Mo2CuRh (P4/mmm), on the lattice of Mo2IrRh by DFT (r2SCAN) → basal-plane resistivity scaling figure of merit (ρ_0λ) 7.351 10⁻¹⁶ Ω m², ρλ product along [001] 7.638 10⁻¹⁶ Ω m²
AuHg2BSe2S2 (Pmn2_1, no. 31) by r²SCANh → cell volume per atom 22.5 Å3/atom
yttrium scandium silver oxide (Y2ScAg3O6) (C2/m, no. 12) by DFT-PBEsol → frequency of the lowest Γ-point optical mode (negative values denote imaginary frequencies) 32.70 cm^-1, mean electronic dielectric constant ε_∞ 5.465, zero-frequency electronic refractive index (directional average) 2.338
potassium aluminum thallium iodide (K2AlTlI6) (R3, no. 146) by DFT (LDA) (remark: doubtful) → hole effective mass (harmonic mean over directions) 1.343 m_0
scandium indium aluminum nitride (ScInAl2N4) (P-4m2, no. 115) by DFT-PBEsol → E_f -1.10 eV per atom
TiO (P-62m), +1.5% biaxial strain in the (0001) plane by hybrid DFT (HSE06) → theoretical band gap 0.00 eV
WOCl4 (I4, no. 79), biaxial ε_∥ = -1%, (001) plane by HSEsol → theoretical minimum direct band gap 2.926 eV
indium aluminum nitride (In2AlN3) (P3m1, no. 156), biaxial ε_∥ = -3%, (0001) plane by PET-MAD-S 1.6 (machine-learned potential) → E_strained − E_unstrained 26.47 meV atom⁻¹, half-trace of the in-plane stress tensor (compression negative) -10.75 GPa